First-principles data

KCrS2 (space group R-3m), -2.4% biaxial strain in the (0001) plane / LDA / net moment: 0.8 μB per atom
MnO (space group I-4m2) / LDA / net moment: 0.0 μB per atom
CuIn2GeO6 (space group P-6m2), +2.4% biaxial strain in the (0001) plane, other dimensions held / r²SCAN / net moment: 0.1 μB per atom
VSnS4 (space group P-3m1) / PBE+D3(BJ) / net moment: 0.2 μB per atom